When substitutional Ge on the Al site in MoSi2-type AlAu2 (on 1 of 16 sublattice sites) is calculated with r2SCAN+SOC, the density of states within about 0.4 eV of the Fermi level is 0.240 states/eV per atom.

We ran SG4 on monoclinic Ag2Nb2S5Se (space group Cm) (remark: doubtful: it includes the strain energy of another functional's geometry) and found that its formation energy is -0.7 eV per atom.

We ran optB88-vdW on substitutional Ge on the Ti site (site 2 of 2) in D024 Pt3Ti (space group P6_3/mmc) (on 1 of 12 sublattice sites) (remark: doubtful: it includes the strain energy of another functional's geometry) and found that its substitution energy is 2.7 eV.

We ran PBEsol on a neutral vacancy on the Cl sublattice in trigonal AgCl6K2V (space group P-3m1) (calculated in a cell of 30 atoms) and found that its density of states within about 0.4 eV of the Fermi level is 0.379 states/eV per atom, its spin polarisation near the Fermi level is 100 %, its net spin moment of the cell is 7 μB and its largest spin moment on one atom is 2.054 μB.

We ran MS-B86bl on a neutral F vacancy in Cs2HgF6 (space group Fm-3m) (36-atom cell, from the pure elements) (remark: doubtful: it includes the strain energy of another functional's geometry) and found that its formation energy is 0.3 eV.

When substitutional Ni on the Pt site (4-fold site) in tetragonal Ge4Pt3RuSr2 (space group P-4m2) (on 1 of 9 sublattice sites) is calculated with r²SCAN, the substitution energy is 1.2 eV.

We ran r²SCAN on tetragonal NbSc2Si2 (space group P4/mbm) and found that its volume is 18 Å³ per atom.

We ran WC on the (100) face of tetragonal SbScTe (space group I4/mmm) (10.3 Å thick film) (remark: doubtful) and found that its work function is 4.5 eV.

We ran MACE-MPA-0 (machine-learned potential) on tetragonal AgCuPt8 (space group P4/m) and found that its volume is 15 Å³ per atom.

We ran DD-RSH-CAM on Hg substituting for Zn (next to 4 S) in Zn4S3Te (space group P-4m2) (1 in 16) and found that its computed widest gap near the Fermi level is 2.314 eV and its computed gap between filled and empty levels is 2.314 eV.

When the (100) surface of MgRh2Zn2 (space group P4/mbm) (10.3 Å film) is calculated with LDA, the density of states within about 0.2 eV of the Fermi level is 0.479 states/eV per atom.

We ran LDA on triclinic Li2SSeSiTe2Zn (space group P1) (remark: doubtful) and found that its hole mass (harmonic mean over directions) is 0.809 m_e.